epsilon-TiH2, strained +3.38% in shear between [001] and [110] by RPBE -> DOS within ~0.2 eV of EF 0.414 states/eV per atom, mean carrier speed at the Fermi energy 2.279 10⁵ m/s, direction-averaged Drude plasma frequency 2.984 eV, ρ0λ averaged over transport directions 15.83 10⁻¹⁶ Ω m², ΔE vs. the undeformed cell 0.259 meV/atom, τ 0.520 GPa
trigonal ZrWC (space group P3m1) by r²SCAN -> DOS within ~0.2 eV of EF 0.326 states/eV per atom, mean carrier speed at the Fermi energy 2.230 10⁵ m/s
tetragonal CrB (space group I41/amd), at the lattice parameters of WB by GGA-PBE -> DOS within ~0.2 eV of EF 0.849 states/eV per atom
MoSi2-type TaNi2 by r²SCAN -> DOS within ~0.2 eV of EF 0.391 states/eV per atom, mean carrier speed at the Fermi energy 4.538 10⁵ m/s, direction-averaged Drude plasma frequency 4.260 eV, ωp (basal plane) 4.449 eV, Drude plasma energy ħω_p along the c axis 3.853 eV, ρ0λ averaged over transport directions 13.51 10⁻¹⁶ Ω m²
Os (space group P63/mmc) by GGA-PBE -> DOS within ~0.2 eV of EF 0.619 states/eV per atom, mean carrier speed at the Fermi energy 7.714 10⁵ m/s, direction-averaged Drude plasma frequency 8.351 eV, ωp (basal plane) 7.852 eV, Drude plasma energy ħω_p along the c axis 9.270 eV, ρ0λ averaged over transport directions 5.598 10⁻¹⁶ Ω m²
tetragonal NbAlC (space group P4/nmm) by r²SCAN -> DOS within ~0.2 eV of EF 0.434 states/eV per atom
cubic Li2RhAl (space group F-43m) by rSCAN -> DOS within ~0.2 eV of EF 0.316 states/eV per atom, mean carrier speed at the Fermi energy 8.156 10⁵ m/s
tetragonal TaTiWC3 (space group I4mm) by r²SCAN -> DOS within ~0.2 eV of EF 0.295 states/eV per atom
hexagonal NbP2 (space group P6/mmm) by r²SCAN -> DOS within ~0.2 eV of EF 0.643 states/eV per atom, mean carrier speed at the Fermi energy 6.811 10⁵ m/s, direction-averaged Drude plasma frequency 8.733 eV, ωp (basal plane) 8.638 eV, Drude plasma energy ħω_p along the c axis 8.920 eV, ρ0λ averaged over transport directions 5.909 10⁻¹⁶ Ω m²
hexagonal NiAl (space group P-6m2) by GGA-PBE -> DOS within ~0.2 eV of EF 0.393 states/eV per atom, mean carrier speed at the Fermi energy 6.146 10⁵ m/s, direction-averaged Drude plasma frequency 6.081 eV, ωp (basal plane) 4.782 eV, Drude plasma energy ħω_p along the c axis 8.075 eV, ρ0λ averaged over transport directions 10.22 10⁻¹⁶ Ω m²
rhombohedral WTiN (space group R3m), at the lattice parameters of WMoN by GGA-PBE -> DOS within ~0.2 eV of EF 0.763 states/eV per atom, mean carrier speed at the Fermi energy 3.099 10⁵ m/s
rhombohedral TaNbMoC2 (space group R3m) by AM05 -> DOS within ~0.2 eV of EF 0.510 states/eV per atom
TiNbRu2 (space group P4/mmm) by GGA-PBE -> DOS within ~0.2 eV of EF 0.808 states/eV per atom, mean carrier speed at the Fermi energy 3.362 10⁵ m/s
AlB2-type VB2 (space group P6/mmm), -0.75% uniaxial strain along [11-20] by GGA-PBEsol -> DOS within ~0.2 eV of EF 0.391 states/eV per atom, mean carrier speed at the Fermi energy 5.040 10⁵ m/s, direction-averaged Drude plasma frequency 6.215 eV, ρ0λ averaged over transport directions 6.967 10⁻¹⁶ Ω m², ΔE vs. the undeformed cell 0.863 meV/atom, uniaxial tensile stress (negative in compression) -4.988 GPa
tetragonal TiAgAl2 (space group P4/mmm) by revPBE -> DOS within ~0.2 eV of EF 0.484 states/eV per atom, mean carrier speed at the Fermi energy 4.570 10⁵ m/s
cubic Zr3Si (space group Pm-3m) by r²SCAN -> DOS within ~0.2 eV of EF 0.844 states/eV per atom, mean carrier speed at the Fermi energy 3.779 10⁵ m/s, direction-averaged Drude plasma frequency 4.632 eV, ρ0λ averaged over transport directions 10.79 10⁻¹⁶ Ω m²